| formula | case | method | remark | ΔE of ligand uptake [eV] |
|---|---|---|---|---|
| bare amorphous Al2O3 | reaction Al* + H(Me2amd)(g) → Al(Me2amd)* + H* (on O) (Me2amd = N,N'-dimethylacetamidinate) at a top Al atom (originally bonded to 3 O), 1.11 nm² cell | RPBE//r²SCAN+rVV10 | not checked against measurements; one patch of a glass that a learned potential made | -2.11 |